Simulation summary

compound & symmetry & case & functional & remark & result \\
\hline
non-crystalline Si2N2O & - & reaction Si-N + HF → Si-F + H-N of one molecule with one Si-N bond, single reaction site picked for a low TS: breaking bond 1.75 Å, first shell of attacked Si 4 N, first shell of leaving N 3 Si, angles to the bond at leaving atom 115° and 154° & transition-state theory on r2SCAN+rVV10 & not checked against measurements; a learned potential made the glass; the attacked bond doesn't fully break; no tunnelling or back reaction & common logarithm of the preexponential factor A in s⁻¹ (T = 900 °C, zero-point contribution included) 12.4 \\
α-quartz SiO2(0001) with a surface concentration of geminal silanols of 9.7 × 10¹⁴ cm⁻² & - & ordered monolayer of the silanetriol C10H7F17O3Si (O-H* + R-Si(OH)3 → O-Si(OH)2R* + H2O, R = 1H,1H,2H,2H-perfluorodecyl) & optB88-vdW on rev-vdW-DF2 geometries & this kind of calculation missed its lab check; the silanes aren't cross-linked & surface coverage giving the lowest energy per molecule, out of 2.44 and 3.25 2.44 molecules/nm² \\
monoclinic hafnia & P2_1/c & Y_Hf defect, most favourable atomic arrangement for each defect charge & r²SCAN & not checked against measurements & lowest principal value of the elastic dipole tensor for q = -1, EF = E_VBM (positive = expansive) 6.9 eV; intermediate principal value of the elastic dipole tensor (positive = expansive) for charge state -1, Fermi level at the VBM 9.2 eV; largest eigenvalue of the defect force-dipole tensor at charge -1, with the Fermi level at the valence band edge (positive when the defect expands the lattice) 13.4 eV \\
amorphous phase of In-Ga-Zn-O with 1:2:1 cation stoichiometry & - & In atom (bonded to 6 O at 2.03 to 2.58 Å), pristine, quenched model 3 & r²SCAN & such values missed their lab check, which had only other elements; a learned potential made the glass; the sign means little, as η is near 1 & ¹¹⁵In quadrupolar coupling constant C_Q 313 MHz; ηQ 0.99 \\
H interstitial in 1:1:4 (In:Ga:Zn) amorphous In-Ga-Zn oxide & - & -1 charge state, H–Zn and H–In bond lengths 1.67 and 1.97 Å, shortest H···O distance 2.64 Å & r²SCAN & a learned potential made the glass; this method's wavenumbers just missed their lab check & highest harmonic wavenumber of H 1526 cm-1; Bader charge of H -0.44 e \\
gaseous SnCl2(NCMe) & - & name: (acetonitrile)dichlorotin & ωB97M-V without VV10//ωB97X-D3(BJ) & - & dipole moment μ 2.71 D \\
Mo(110), with half a layer of O in threefold hollows (2×1) & - & O atom (bonded to C, and to 2 Mo of the surface; O-C 1.29 Å, O-surface Mo 2.20 to 2.21 Å) of intact adsorbed Mo(CO)6, coverage 0.89 per nm² & r2SCAN+rVV10 & at best metastable, as a reacted form is lower & height along the surface normal, measured from the adsorbate-free slab's topmost heavy atom 0.7 Å \\
Fe(C2H9N2)(OH)(H2O)4³⁺ (aq) & - & octahedral, sextet, ligand bound by 1 amine N, protonated at amine N; ligand, in any protonation state: ethylenediamine & B3LYP-D4/C-PCM with no outer waters & - & harmonic frequency of the highest-energy normal mode 3808 cm-1 \\
gas-phase dissociation GeEt → Ge + C2H5 & - & - & B2GP-PLYP-D3(BJ)//ωB97X-D3(BJ) & not checked against measurements; an atom's spin-orbit lowering may be too small & bond dissociation energy at 0 K 2.42 eV \\
Ru(tmm)(CO)2* → Ru(CO)2* + tmm* on the Ru(10-15) surface & - & tmm: trimethylenemethane & rev-vdW-DF2 & the saddle is mainly another motion than the bond's breaking & Ru-C separation at the saddle point for the dissociating bond 2.97 Å; absolute value of the transition-state imaginary frequency, frozen slab 116 cm-1; q_Bader(ads) at the TS -1.14 e; zero-point energy correction to the forward activation energy -0.02 eV \\
amorphous ternary oxide containing gallium and zinc in a mole ratio of 1 to 1 & - & O atom (bonded to 1 Ga and 2 Zn; 3.74 Å from the defect) at interstitial H (charge -1; as a hydroxyl; nearest metals Ga at 2.4 Å, Zn at 2.4 Å, Ga at 2.7 Å, Ga at 2.8 Å and Ga at 2.8 Å) & r²SCAN & not checked against measurements; a learned potential made the glass; metals trap two of the electrons, and in HSE06 such forms are almost never as stable as charge +1; includes a lasting rearrangement of the glass; without the cell's charged background, about 0.2 eV higher per unit of positive charge; with the core hole its sign may differ & initial-state O 1s core-level binding energy shift relative to the O average in the defect-free film -0.49 eV; initial-state chemical shift of the O 1s XPS binding energy from the same atom's defect-free value 0.05 eV \\
2×1-reconstructed Si(100) slab with both atoms of every dimer singly H-terminated & - & Cl atom (bonded to Si of the surface) of reacted GeCl4 (split into Cl3Ge (on Si) and Cl (on Si)), adsorbed at a surface density of 0.85 × 10¹⁴ per cm² & r2SCAN ΔSCF on r2SCAN+rVV10 geometries & not checked against measurements; other products may be lower & Cl 2p3/2 core-level shift (CLS) from the line of Cl bound to Ge in gas-phase GeCl4 -2.65 eV; initial-state part of BE(Cl 2p3/2) − BE(2p3/2 of Ge-bonded Cl in GeCl4 gas) -0.83 eV; Cl 2p3/2 core-level shift minus its initial-state part, relative to Cl bonded to Ge in gas-phase GeCl4 -1.82 eV \\
pristine am-InGaZnO4 surface & - & intact adsorbed CHF3, adsorbed at a surface density of 0.86 × 10¹⁴ per cm² & r2SCAN on r2SCAN+rVV10 geometries & one small patch, and a learned potential made the glass & change in vacuum level on adsorption (after minus before) -0.12 eV \\
bulk CoCl2 & R-3m & etch reaction CoCl2(s) + CH3CN(g) → CoCl2(CH3CN)(g) & r2SCAN+rVV10 & - & ΔE_overall per atom removed 1.29 eV \\
amorphous phase of In-Ga-Zn-O with 1:3:6 cation stoichiometry & - & Ga atom (with a share of the trapped electrons; neighbours O at 1.90, 1.92 and 1.92 Å; nearest metal Zn at 2.45 Å; 1.6 Å from the defect) at an O vacancy (charge 0; the missing O was bonded to 1 Ga and 2 Zn; nearest metals Zn at 1.6 Å, Ga at 1.6 Å, Zn at 2.2 Å, Zn at 2.6 Å and Ga at 3.3 Å) & r²SCAN & a learned potential made the glass & sphere-projected s population difference for the same atom (defective minus defect-free) 0.10 \\
antimony replacing one aluminum atom in the outermost layer of the (110) surface of NiAl terminated by aluminum and nickel & - & - & rev-vdW-DF2 & - & z(Sb) − z(top atoms of clean surface) 0.46 Å; off-site displacement of Sb 0.46 Å; distance between Sb and the closest Ni atom 2.60 Å; distance between Sb and the closest Al atom 2.98 Å; Bader charge on Sb 0.02 e; maximum relaxation distance of any host atom 0.07 Å \\
germanium & Fd-3m & interstitial Ar atom at a coherent twin interface on the (111) plane, net charge 0 e & r2SCAN (VASP) & - & Bader charge of Ar at the lowest-energy site in the fault -0.2 e; closest argon–germanium contact at the energetically preferred site inside the fault 2.780 Å; Bader charge on Ar in the bulk-like region far from the fault -0.2 e; shortest nearest-neighbour distance d(Ar–Ge) at a site remote from the fault 2.660 Å; relaxation volume far from the fault 30.0 Å³ \\
a free-standing (0001) film of 6 cation layers cut from wurtzite (P63mc) GaN & - & 2×2 cell, with 3 × (Cl⁻ added on the positive face and H⁺ added on the negative face) per 35 Å² cell & r2SCAN+rVV10 & not checked against measurements & ECN of cation layer 1 from the P+ surface 3.9; ECN of cation layer 2 from the P+ surface 4.0; ECN of cation layer 3 from the P+ surface 4.0; ECN of cation layer 4 from the P+ surface 4.0; ECN of cation layer 5 from the P+ surface 4.0; ECN of cation layer 6 from the P+ surface 4.0 \\
zinc-blende cadmium sulphide & F-43m & Co_Cd defect & HSE & this method missed its lab check & only stable charge state 0.00 e \\
vapor-phase oxidative addition (OA) step IrCl(CO)2 + SiH2Cl2 → IrH(SiHCl2)Cl(CO)2 & - & - & PBE0-D3(BJ)//ωB97X-D3(BJ) & the same calculation in ωB97M-V missed its lab check on transition metals' reaction enthalpies & 298 K reaction enthalpy -126.6 kJ/mol \\
aqueous-phase oxidation of SiH2F-SiH3 (a model cluster for silicon) by HO2⁻ at the Si-Si bond & - & multistep oxidation in 1 M etchant with 3 extra explicit solvent waters & LC-ωPBE-D3(BJ)/SMD//B3LYP-D4 & this method missed its lab check; the change with temperature is unreliable & per-bond log10 TST rate (rate in s⁻¹) for 1 M etchant at T = 80 °C 5.1 \\
surface reaction CH3OH(a) → CH3(a) + OH(a) on NiSi(010) terminated by both Ni and Si atoms (cell with b < a < c) & - & - & r2SCAN+rVV10//rev-vdW-DF2 & the same calculation in rev-vdW-DF2 missed its lab check & activation energy (Ea) relative to the adsorbed reactant state 1.08 eV; ETS relative to the gas-phase reactant 0.03 eV \\
2×1-reconstructed Si0.5Ge0.5(100) surface, one H per dimer atom, after 6.5 H per square nanometre are replaced by Br & - & 1.23 nm^2 surface supercell & r2SCAN+rVV10 & one random arrangement of the alloy & initial mean Bader charge of surface Ge later bonded to 1 added Br 0.14 e; q_Ge from Bader analysis, averaged over surface Ge with 1 bonded added Br, after modification 0.26 e; mean length of the intact back bonds to Ge, Si before the modification (surface Ge bonded to 1 Br of the added atoms) 2.431 Å; mean length of the intact back bonds to Ge, Si after the modification (surface Ge bonded to 1 Br of the added atoms) 2.439 Å \\
ScCu4Sn & F-43m & r2SCAN structure & LAK & the lattice has imaginary phonons at 295 K in one or more functionals & vF (Fermi-surface average) 4.11 ×10⁵ m/s \\